{"formula": "am-InGaZnO4", "case": "O atom (bonded to 1 In, 1 Ga and 1 Zn; 3.01 Å from the defect) at interstitial H (charge -1; as H on metal; nearest metals Ga at 1.7 Å, Zn at 1.7 Å, Ga at 3.0 Å, In at 3.3 Å and Ga at 3.4 Å)", "xc": "r2SCAN meta-GGA", "remark": "not checked against measurements; a learned potential made the glass; the structure isn't a minimum in HSE06; usually not the lowest form at this charge; without the cell's charged background, about 0.2 eV higher per unit of positive charge; with the core hole its sign may differ", "initial-state oxygen 1s core-electron binding energy minus its mean value in the film without defects [eV]": -0.10, "O 1s binding energy shift in the initial-state approximation, relative to the same atom without the defect [eV]": 0.28}